Computed values

Compound, Case, Theory, Remark, Thermochemical threshold energy at 0 K [eV]
gas-phase ion-pair formation e⁻ + Ru(EtCp)Et(CO)2 → RuEt(CO)2⁺ + EtCp⁻ + e⁻, -, PBE0-D3(BJ)//ωB97X-D3(BJ), not checked against measurements, 9.07
gas-phase dissociative ionization e⁻ + Ga(C5Me5)Me → Ga(C5Me5)⁺ + CH3 + 2 e⁻, -, B2GP-PLYP-D3(BJ)//ωB97X-D3(BJ), not checked against measurements; a structure keeps a stray imaginary mode, 7.49
gas-phase negative ion formation via e⁻ + InHI2 → InHI⁻ + I, -, CCSD(T)//ωB97X-D3(BJ), not checked against measurements, 0.41
the gas-phase dissociative ionization e⁻ + OsI → Os⁺ + I + 2 e⁻, -, B2GP-PLYP-D3(BJ)//ωB97X-D3(BJ), not checked against measurements, 10.81
"e + NbBr4 → Br + NbBr3+ + 2e (dissociative ionization, gas phase)", -, B2GP-PLYP-D3(BJ)//ωB97X-D3(BJ), not checked against measurements, 11.25
the gas-phase dissociative electron attachment e⁻ + Si(OMe)3(OtBu) → Si(OMe)3 + OtBu⁻, -, PBE0-D3(BJ)//ωB97X-D3(BJ), not checked against measurements, 3.47
gas-phase DI process e⁻ + SnF4(C2H4) → 2e⁻ + SnF4⁺ + C2H4, -, r2SCAN-D4//ωB97X-D3(BJ), not checked against measurements, 14.04
gas-phase ion-pair formation e⁻ + BH2Ph → BH2⁺ + Ph⁻ + e⁻, -, ωB97M-V//ωB97X-D3(BJ), not checked against measurements, 12.23
gas-phase dissociative electron attachment e⁻ + MeCpH → C5H5 (SMILES [C]1=CC=CC1) + CH3⁻, parent molecule: 1-methylcyclopentadiene, ωB97M-V//ωB97X-D3(BJ), not checked against measurements, 4.58
"dissociative electron ionisation of isolated In(OH) (products: In⁺, OH, 2 e⁻)", -, ωB97M-V//ωB97X-D3(BJ), not checked against measurements, 9.76
"e + SeOCl2 → Cl + SeOCl+ + 2e (dissociative ionization, gas phase)", -, B2GP-PLYP-D3(BJ)//ωB97X-D3(BJ), not checked against measurements, 11.59
the gas-phase dissociative electron attachment e⁻ + Co(O)H2 → Co(O)H + H⁻, -, B2GP-PLYP-D3(BJ)//ωB97X-D3(BJ), "not checked against measurements; the double hybrid and the other functionals disagree; spin-contaminated; a species has a lower, rearranged form; the neutral has a lower form", -0.37